formula & space group & system & method & remark & result \\
\hline
bare Ge(100) slab with p(2×2) dimer buckling & - & N atom (bonded to 2 H and N, and to Ge of the surface) of intact adsorbed N2H4, coverage 0.78 per nm² & r2SCAN on r2SCAN+rVV10 geometries & - & Bader effective charge of nitrogen in the ground state -0.89 e; Q$_{Bader}$ of N (final state, incl. core-hole charge) -1.00 e; core-hole-induced increase in the adsorbate's Bader electron count (overestimates CT) 0.33 \\
hydroxylated wurtzite ZnO(0001) (5.6 bridging OH/nm²) & - & N atom (bonded to 2 C, and to Zn of the surface) of intact adsorbed pyridine, coverage 0.92 per nm² & r2SCAN on r2SCAN+rVV10 geometries & the slab has an unscreened polarization field; a bond of the surface opens & Bader effective charge of nitrogen in the ground state -1.33 e \\
an extra N atom in amorphous W64B20N16 & - & in one cell, at the highest saddle of the easiest endless path, with nearby atoms B 1.41, W 2.02, W 2.06 Å away & r2SCAN & a learned potential made the glass & q$_{Bader}$(N) -1.68 e; approximate partial molar volume of nitrogen (per atom) 6.1 Å3; greatest distance moved by a host atom (one of the tungsten atoms) 0.75 Å \\
TiC (titanium carbide) & No. 225 & V_C–N complex, N next to 6 Ti & r2SCAN & - & N Bader charge -1.69 e; Bader atomic volume of nitrogen 11.6 Å3 \\